With r²SCAN, we obtain for Re47Pb in P-62m a D_calc of 20.88 g/cc, a formation energy with respect to competing phases of 62 meV atom⁻¹ and a density of states at the Fermi level of 0.77 per eV per atom. With r2SCAN+rVV10, we obtain for ordered Ba₀.₂Sr₀.₆Ca₀.₂Pt in Cmcm a D_calc of 9.10 g/cc, a cohesive energy Ec of 4.91 eV/atom and a density of states at the Fermi level of 0.113 per eV per atom. With r²SCAN, we obtain for K3IrCl6 in P-31c a D_calc of 2.77 g/cc and a cohesive energy Ec of 3.38 eV/atom. With BEEF-vdW, we obtain for Pd₆As₂P in I4/mmm a D_calc of 9.14 g/cc and a density of states at the Fermi level of 0.54 per eV per atom. With r2SCAN+rVV10, we obtain for CsSn₂BrCl₄ in I4/mcm a D_calc of 3.89 g/cc, a formation energy with respect to competing phases of 10 meV atom⁻¹ and a cohesive energy Ec of 3.27 eV/atom. Calculations on CsCo₂O₄ in I-4 with r2SCAN+U yield a D_calc of 3.83 g/cc. Calculations on NiRuAl₂ in Fm-3m with r²SCAN yield a D_calc of 7.11 g/cc, a formation energy with respect to competing phases of 45 meV atom⁻¹, a cohesive energy Ec of 5.27 eV/atom and a density of states at the Fermi level of 0.40 per eV per atom. With r²SCAN, we obtain for NdRh2Sb2 in P4/nmm a D_calc of 9.22 g/cc, a formation energy with respect to competing phases of -10 meV atom⁻¹ and a density of states at the Fermi level of 0.48 per eV per atom.